Computed values

formula, symmetry, system, method, remark, result
amorphous InGaZnO4 of low density (5.53 g/cm³), -, "In atom (bonded to 5 O; 3.77 Å from the defect) at interstitial H (charge -1; as a hydroxyl; nearest metals Zn at 2.3 Å, In at 2.5 Å, In at 2.6 Å, In at 3.0 Å and Ga at 3.5 Å)", DFT-r2SCAN, "such values missed their lab check, which had only other elements; a learned potential made the glass; metals trap two of the electrons, and in HSE06 such forms are almost never as stable as charge +1; includes a lasting rearrangement of the glass", ¹¹⁵In NMR quadrupolar coupling parameter C_Q 321 MHz; asymmetry ηQ of the quadrupole coupling tensor 0.16
amorphous SiO2 with 4.1 OH per nm², -, "reaction [C2H3O2]* + Mo(NtBu)2(NMe2)2 → NMe2* + [C2H3O2]Mo(NtBu)2(NMe2) (Mo(NtBu)2(NMe2)2 = bis(tert-butylimido)bis(dimethylamido)molybdenum) at a full inhibitor layer of acetic acid (bound by AcOH + OH* → C2H3O2* + H2O; 3.4 per nm²), less one molecule per cell,, 1.45 nm² cell", ωB97M-V//r²SCAN+rVV10, not checked against measurements; one patch of a glass that a learned potential made; the slab has a lower form, energy of the adsorbed products relative to the separated reactants -1.17 eV
"N2O on a clean silicon (100) surface, p(2×2) reconstruction with asymmetric (buckled) dimers", -, "coverage 0.85 per nm², intact", RPBE-D3//r²SCAN+rVV10, "the same calculation in r2SCAN+rVV10 missed its lab check; at best metastable, as a reacted form is lower in r2SCAN+rVV10", ΔE_ads (negative means binding) -0.61 eV
reaction Co(CH2CHCH2)(CO)3(g) + 4 SiH2I2(g) → CoSi2(s) + 2 SiI4(g) + CH3CHCH2(g) + 3 CO(g) + 7/2 H2(g), -, -, ωB97M-V with measured sublimation enthalpies and rev-vdW-DF2's formation energy of the solid, this method missed its lab check, ΔrH(298 K) -2.03 eV
SiO adsorbed on Al/Rh-terminated RhAl(110), -, -, detailed balance with unit sticking on r²SCAN+rVV10//rev-vdW-DF2, the same calculation in rev-vdW-DF2 missed its lab check on binding energies, log10 k_des (s⁻¹) at 200 °C -16.4; log10 k_des (s⁻¹) at 300 °C -10.7; log10 k_des (s⁻¹) at 400 °C -6.7
α-As2Te3, C2/m, "Y on As's site, on the 4i site with 3 Te neighbours at a mean 2.67 Å", DFT-HSE06, a lower state may be missing; this method missed its lab check, only thermodynamically stable charge state 0.00 e
amorphous GaZnO_x (Ga/Zn = 2/1), -, "O atom (bonded to 2 Ga and 1 Zn; 2.45 Å from the defect) at interstitial H (charge -1; as a hydroxyl; nearest metals Ga at 2.4 Å, Ga at 2.4 Å, Ga at 2.5 Å, Ga at 2.5 Å and Ga at 2.6 Å)", DFT-r2SCAN, "such values missed their lab check; a learned potential made the glass; metals trap two of the electrons, and in HSE06 such forms are almost never as stable as charge +1", electric quadrupole coupling constant C_Q of the O-17 nucleus 5.86 MHz; asymmetry ηQ of the quadrupole coupling tensor 0.69
amorphous In-Ga-Zn oxide (In:Ga:Zn = 1:3:6), -, "O atom (bonded to 1 In, 1 Ga and 1 Zn; 2.83 Å from the defect) at an O vacancy (charge 0; the missing O was bonded to 1 Ga and 2 Zn; nearest metals Zn at 1.6 Å, Ga at 1.6 Å, Zn at 2.2 Å, Zn at 2.6 Å and Ga at 3.3 Å)", DFT-r2SCAN, such values missed their lab check; a learned potential made the glass, electric quadrupole coupling constant C_Q of the O-17 nucleus 4.50 MHz; asymmetry ηQ of the quadrupole coupling tensor 0.51
"post-reactive complex for IrF6 + SiCl4 → IrClF5 + SiCl3F (ligand exchange, gas phase)", -, quartet, ωB97X-D3(BJ), -, entropy relative to the separated reactants at 298 K and 1 bar -110.8 J/(mol K); bond length d_F–Cl of the additional bond between the two reacting species 4.04 Å; order of the additional fluorine-chlorine bond between the two reacting species from Mayer analysis 0.15; net charge of the first reactant fragment from Hirshfeld population analysis -0.19 e; net spin population on the first reactant fragment 2.68
Ir(111) at a terrace loading of 8.8 F/nm², -, "etch step *IrF4 + *F → IrF5(g) (the Ir is an adatom, and takes F from the terrace), 1.02 nm² cell", RPBE//r²SCAN+rVV10, not checked against measurements; its electronic state is in doubt; the open-shell product is less sure, "overall barrier height with desorption, max(Ej − Ei) for state j after state i 1.42 eV"
complexation equilibrium [Mn(H2O)6]²⁺ + H2PO4⁻ ⇌ [Mn(H2PO4)(H2O)5]⁺ + H2O in water, -, "ligand, in any protonation state: phosphate", LC-ωPBE-D3(BJ)/SMD//B3LYP-D4 with no outer waters, the same calculation in ωB97M-V/SMD missed its lab check; the method's mean absolute error on like measurements is 8.8 log units, log10 of the complex formation constant at 25 °C 5.4
N-incorporated SiO2 on the polar surfaces of 4H-SiC, -, C atom (bonded to 1 H at 1.09 Å and 3 Si at 1.87 to 1.92 Å; 0.9 Å into the 4H-SiC from the interface at the C face (000-1) of 4H-SiC) in a stack, DFT-HSE06, one small model of the interface, q_IAO(C) in the ground state -0.97 e
ionization equilibrium [Fe(OH)(H2O)5]⁺ ⇌ H⁺ + [Fe(OH)2(H2O)3] + H2O in aqueous media, -, -, ωB97M-V/C-PCM//B3LYP-D4 with no outer waters and a literature proton hydration energy, the same calculation in ωB97M-V/SMD missed its lab check, acidity constant pK_a at 25 °C 10.1
amorphous In-Ga oxide (In:Ga = 1:1), -, "O atom (bonded to 1 In and 2 Ga at 1.90 to 2.24 Å), defect-free, quenched sample 1", LAK on r²SCAN geometries, such values missed their lab check; a learned potential made the glass, electric quadrupole coupling constant C_Q of the O-17 nucleus 5.57 MHz
"SiBCN (amorphous, 8 at% H, model formula Si28B24N54C8H10)", -, "reaction B-N + NH3 → B-NH2 + H-N of one molecule with one B-N bond, at one 1.48 Å bond picked for a low transition state, with the attacked B bonded to 2 N and 1 C, and the leaving N to 2 B and 1 Si at angles of 102° and 112° to the bond, with the molecule beside it, before it reacts", r²SCAN+rVV10, the glass is a bond-switching model, interatomic distance from the attacked B center to the leaving-group N 1.60 Å; separation between the B under attack and the incoming molecule's N 1.62 Å; distance of the transferred hydrogen atom from the molecule's nitrogen atom 1.03 Å; d(N_leaving–H_transferred) 2.59 Å
wurtzite Zn0.67Mg0.33O with Be on 8.33% of the cation sites, -, "stress-free, one quasi-random Zn28Mg16Be4O48 cell", DFT-r2SCAN, not checked against measurements, kt² 11.7 %